Calculated properties

hybrid DFT (HSE06) run on an N vacancy with added H near the interface of Si3N4 on the polar faces of GaN, 1.2 Å into the amorphous Si3N4 from interface 1, the Ga face, (0001), of GaN against Si3N4 (remark: one site in one model; a metastable level; the passivant doesn't stay bonded at the defect; this method missed its lab check) finished: +2/+1 trap level above the GaN valence band edge = 2.35 eV